Computed values

DFT (r2SCAN) gives Al2CaCu2 (space group #129) a spectral width of the indefinite-permittivity range of 0.00 eV and an average interband ε₂ between 800 and 2500 nm of 34.

DFT (r2SCAN) gives AuCNi3 (space group #221) an ε″ (interband, 0.5 eV) of 72, an ε″ (interband, 0.75 eV) of 73, an ε″ (interband, 1 eV) of 45, an ε″ (interband, 1.25 eV) of 32, an ε″ (interband, 1.5 eV) of 18 and an ε″ (interband, 2 eV) of 20.

r2SCAN+rVV10 predicts that BiCuSe3 (space group #12) has an ε″ (interband, 3 eV) of 11 and an ε″ (interband, 5 eV) of 6.6.

r2SCAN+rVV10 gives At5ClZr2 (space group #38) a magnitude of the Cl quadrupole coupling constant of 7.70 MHz and a highest Cl NQR frequency of 3.91 MHz.

DFT (r2SCAN) predicts that Ca5Cu2Ir2O12 (space group #1) has a G of 45.3 GPa, a tensile modulus of 118 GPa, a Poisson's ratio ν of 0.30, a density ρ of 5.59 g/cm3, a modulus of hydrostatic compression of 99.2 GPa and a universal anisotropy index A^U of 0.60.

r2SCAN+U+rVV10 gives Ag2CoI4 (space group I-42m) a largest sphere-integrated spin magnetisation of 2.58 μ_B.

hybrid DFT (HSE06) gives Br6Li2TlY (space group #146) a calculated smallest direct band-gap energy Eg,dir of 4.72 eV, a calculated SOC-corrected band gap of 4.34 eV and a calculated spin-orbit-corrected direct band-gap energy of 4.41 eV.

r2SCAN+rVV10 predicts that F7PbU (space group #2) has a depth of the other spin channel's band edge below the valence band maximum of 1.66 eV and a CBM offset between the two spin channels of 0.05 eV.